DFT results

At the TASK level, the (110) facet of thorium selenide ThSe (Pm-3m) (slab thickness = 5.1 Å) (remark: doubtful) shows a N(E) within ~0.2 eV of E_F of 0.471 states/eV per atom.
At the MACE-MPA-0 (machine-learned potential) level, ordered In0.5Ga0.5As (Cmmm) shows an E_form of -0.2 eV atom⁻¹.
At the PBEsol+DMFT level, Na_Ba in barium lanthanum ruthenium oxide Ba2LaRuO6 (P-1) (1-in-6 replacement) (remark: not the ground state) shows a maximum long-time d-shell magnetic moment in the paramagnetic phase of 2.295 μ_B and a largest instantaneous d-electron local moment of 2.637 μ_B.
According to r2SCAN meta-GGA, Pt_V in paramontroseite VO2 (1-in-8 replacement) has a N(E) within ~0.4 eV of E_F of 0.345 states/eV per atom, a spin polarisation in the vicinity of the Fermi level of 99.68 %, a total magnetic moment per cell of 7 μ_B and a largest local magnetic moment (spin contribution) of 1.143 μ_B.
According to r2SCAN meta-GGA, Pt3Pd (P63/mmc) has a lattice parameter a of 5.478 Å, a c of 4.697 Å, a mass density of 18.82 g/cm^3, an average distance from each atom to its closest neighbor of 2.734 Å and a minimum interatomic distance of 2.732 Å.
According to PET-MAD-S 1.6+D3(BJ) (machine-learned potential), the sodium iridium sulfide NaIrS2 (P-3m1) has a c44 of 41.94 GPa, a ν_VRH of 0.251, a polycrystalline P-wave velocity of 4.614 km/s, a transverse sound velocity v_t of the polycrystalline aggregate of 2.660 km/s and a Debye temperature (elastic) of 338.5 K.
According to HISS, the (100) facet of calcium titanium nitride CaTiN2 (Pmmn) (slab thickness = 5.4 Å) has an E_vac − E_VBM of 4.4 eV.
At the GGA-PBEsol level, neutral N_C in Hf3CN2 (P-1) (24-atom host supercell) shows a N(E) within ~0.4 eV of E_F of 0.266 states/eV per atom.
According to r2SCAN meta-GGA, As_Se in NaHSe (Ama2) (1-in-16 replacement) (remark: doubtful) has a theoretical max. energy gap near E_F of 1.421 eV.
According to HISS, the (0001) surface of Sr3MnN3 (P63/m) (13.0 Å film) has a largest local magnetic moment (spin contribution) of 1.764 μ_B.
According to GGA-PBEsol, neutral V_Mo (site 3 of 5) in molybdenum platinum germanide Mo12PtGe3 (Pmmm) (32-atom host supercell) has a N(E) within ~0.4 eV of E_F of 0.666 states/eV per atom.
At the optPBE-vdW level, the (001) facet of intermetallic Pd4Au (Immm) (slab thickness = 20.8 Å) shows a N(E) within ~0.2 eV of E_F of 1.885 states/eV per atom.
At the BEEF-vdW level, intermetallic Mg2Sc3Pd4 (P-3m1) shows a N(E) within ~0.2 eV of E_F of 0.761 states/eV per atom.
According to HSE06 hybrid DFT, Ba2CoNaN (P4/mmm) has a cell volume per atom of 25 Å^3/atom.
At the SevenNet-0 (machine-learned potential) level, the (001) surface of B20 CrGe (P213) (7.1 Å film) shows a γ_surf of 1.1 J/m².
According to r²SCAN+rVV10, a neutral Se vacancy (site 4 of 8) in Nb2WMoSe8 (P3m1) (36-atom cell) has an average nearest-neighbor outward relaxation at the defect site of -0.040 Å and a displacement d_max of the most displaced host atom of 0.043 Å.